Computed values

Ga₄P₃N (Amm2)
functional: r2SCAN+rVV10
density: 4.52 g/cc
energy relative to competing phases: 192 meV atom⁻¹
cohesive energy per atom: 3.82 eV atom⁻¹
total DOS at the Fermi energy: 0.03 per eV per atom